When a (110) slab of cubic In2Mn2O7 (Fd-3m) (top layer half a plane of MnIn, then 2 O) is calculated with r2SCAN+U, the Δz of surface Mn (positive away from the slab center) is -0.43 angstrom and the Δz of surface In (positive away from the slab center) is -0.18 angstrom. When the (10-1) surface of HfS3 (P21/m) (ending in S over 2 S) is calculated with r2SCAN+rVV10, the Δz of surface S (positive away from the slab center) is 0.04 angstrom. We ran r2SCAN meta-GGA on a (11-22) slab of hexagonal aluminum selenite (P63/m) (top layer O (out of SeO), then 2 O (out of 3 O), SeO, 2 Al (out of Al2SeO), SeO (out of Al2SeO), O (out of 3 O), Se (out of SeO) and 3 O) and found that its Δz of surface O (positive away from the slab center) is 0.32 angstrom. We ran r2SCAN meta-GGA on a (001) slab of orthorhombic tantalum hemicarbide (Pnma) (top layer half a plane of Ta, then C, C and 4 Ta) and found that its Δz of surface Ta (positive away from the slab center) is -0.13 angstrom. When a (100) slab of tetragonal ScNiSr2PO3 (P4/nmm) (top layer ScNiSr2PO3, then ScNiSr2PO3) is calculated with r2SCAN meta-GGA, the Δz of surface Ni (positive away from the slab center) is -0.36 angstrom, the Δz of surface Sc (positive away from the slab center) is 0.05 angstrom and the Δz of surface P (positive away from the slab center) is 0.10 angstrom. We ran r2SCAN meta-GGA on a (101) slab of orthorhombic CuSmSrS3 (Pnma) (top layer Cu, then half a plane of S and S) and found that its Δz of surface Cu (positive away from the slab center) is -0.36 angstrom. When a (10-1) slab of monoclinic Sr3Ge2As4 (P21/c) (top layer Ge, then GeAs) is calculated with r2SCAN+rVV10, the Δz of surface Ge (positive away from the slab center) is -1.08 angstrom. We ran r2SCAN meta-GGA on a (01-12) slab of rhombohedral RhNiF6 (R-3) (top layer half a plane of F, then 2 F and NiRh) and found that its Δz of surface F (positive away from the slab center) is 0.01 angstrom. We ran r2SCAN meta-GGA on a (0001) slab of rhombohedral calcium nitride (R-3c) (top layer N, then 3 Ca) and found that its Δz of surface N (positive away from the slab center) is -1.89 angstrom. When the (010) surface of C12H8N2O6U (Cc) (ending in half a plane of O over H (out of C2OH), half a plane of C, H, C2O (out of C2OH), half a plane of O and C) is calculated with r2SCAN+rVV10, the Δz of surface O (positive away from the slab center) is -0.03 angstrom. When the (001) surface of SrAuIn (Pnma) (ending in Sr over Au) is calculated with r2SCAN meta-GGA, the Δz of surface Sr (positive away from the slab center) is 0.01 angstrom. When a (001) slab of tetragonal barium triselenide (P-421m) (top layer 2 Se, then Se) is calculated with r2SCAN+rVV10, the Δz of surface Se (positive away from the slab center) is -0.09 angstrom. When a (110) slab of titanium dioxide-II (top layer O, then Ti) is calculated with r2SCAN meta-GGA, the Δz of surface O (positive away from the slab center) is 0.32 angstrom. We ran r2SCAN meta-GGA on a (001) slab of tetragonal Bi2Pd4Zr3Sb2 (I-42m) (top layer half a plane of ZrBi2, then 2 Pd) and found that its Δz of surface Zr (positive away from the slab center) is -0.16 angstrom and its Δz of surface Bi (positive away from the slab center) is 0.02 angstrom. When the (210) surface of HoPdAs (Pnma) (ending in As over Ho) is calculated with r2SCAN meta-GGA, the Δz of surface As (positive away from the slab center) is 0.05 angstrom. We ran r2SCAN+rVV10 on a (110) slab of orthorhombic PdK2P2 (Cmcm) (top layer K, then P) and found that its Δz of surface K (positive away from the slab center) is -0.17 angstrom.